Simulation summary

r2SCAN gives hexagonal Fe3ScIr2O9 (space group P63/mcm, #193) a magnetisation with spins free to turn of 0.00 T and a net moment per magnetic atom with spins free to turn of 0.00 μB.
r2SCAN predicts that tetragonal ordered Ge0.5Si0.5O2 (space group P-421m, #113) has a net magnetic moment of 0.0 μB/atom.
r2SCAN predicts that an orthorhombic Mn2CrS3(130) slab (space group Ibam, #72) has a surface energy of 0.5 J/m2.
r2SCAN predicts that triclinic CuHfO3 (space group P-1, #2) has a formation energy of -2.5 eV/atom.
r2SCAN predicts that rhombohedral NbTl3Sn (space group R-3m, #166) has a shear modulus of 40 GPa and a Young's modulus of 99 GPa.
r2SCAN+U gives AuCrF3 (space group Cm) a net magnetic moment of 0.0 μB/atom.
HSEsol predicts that tetragonal Li4HgS3 (space group P-4m2, #115) has a net magnetic moment of 0.0 μB/atom.
r2SCAN gives KMoO2 (space group P-1) a volume of 13 Å³/atom.
a test of r2SCAN+U's magnetic order (no splitting calculated) predicts that tetragonal VO (space group P42/mmc, #131) (remark: not an altermagnet) has a mean altermagnetic splitting in HSE06 of 0.000 eV.
r2SCAN+U predicts that triclinic MnCrOF2 (space group P1, #1) has a largest atomic moment of 4.25 μB, a magnetisation of 0.00 T and a lead of parallel spins over the best other order of -107 meV per magnetic atom.
SCAN predicts that monoclinic Cs9(CN)2I7 (space group C2/m, #12) has a volume of 42 Å³/atom.
r2SCAN+U gives tetragonal Ni2MoO6 (space group P42/mnm, #136) a net magnetic moment of 0.0 μB/atom.
r2SCAN gives Zr2TiO6 (space group Pbcn) a density of 5.51 g/cm³, an energy above competing phases of 15 meV/atom and a cohesive energy of 7.27 eV/atom.
r2SCAN predicts that triclinic In2RuO5 (space group P1, #1) has a largest atomic moment of 0.98 μB and a magnetisation of 0.00 T.
r2SCAN predicts that KMnMoO4F (space group C2/c) has a bulk modulus of 49 GPa.
r2SCAN gives tetragonal Zr6AlGe (space group P42, #77) a density of 6.24 g/cm³, an energy above competing phases of 52 meV/atom, a cohesive energy of 5.61 eV/atom and a states at Fermi level of 0.94 per eV per atom.
r2SCAN+rVV10 predicts that Ga3S7 (space group Cc) has a computed band gap of 2.3 eV.
r2SCAN gives monoclinic Ca3La2N4 (space group Cc, #9) a computed band gap of 0.5 eV.
PET-OMat, harmonic, on a structure that the potential relaxed and DFT didn't gives HfRuTaO7 (space group P21/c) a lowest optical phonon at Γ (negative if imaginary) by a learned potential of 21 cm⁻¹, a highest phonon at Γ without the LO shift by a learned potential of 925 cm⁻¹, a lowest phonon among the waves that double the cell (negative if imaginary) by a learned potential of 10 cm⁻¹, a most imaginary phonon (negative, or 0 if there is none) by a learned potential of 0 cm⁻¹, a top of the phonon spectrum by a learned potential of 952 cm⁻¹ and a mean phonon frequency by a learned potential of 363 cm⁻¹.
r2SCAN predicts that Sc5C2 (space group C2/m) has a net magnetic moment of 0.0 μB/atom.
r2SCAN predicts that the (001) surface of MgB13H11 (space group C2/m) has a surface energy of 0.5 J/m2.
a learned potential, on a structure that the potential relaxed and DFT didn't gives orthorhombic LaYC2 (space group Pmn21, #31) a volume by a learned potential, on a structure that it relaxed and DFT didn't of 20.47 Å³ per atom, a formation energy by a learned potential, on a structure that it relaxed and DFT didn't of -0.293 eV per atom and an energy above rivals by a learned potential, on a structure that it relaxed and DFT didn't of 71 meV per atom.
HSEsol predicts that Zn2NiO3 (space group P-3m1) (remark: the magnetic order is undecided) has a largest atomic moment of 1.69 μB and a magnetisation of 0.00 T.
r2SCAN gives Ru2CuSn (space group Pbcm) a density of 10.74 g/cm³, an energy above competing phases of 189 meV/atom, a cohesive energy of 4.81 eV/atom and a states at Fermi level of 0.90 per eV per atom.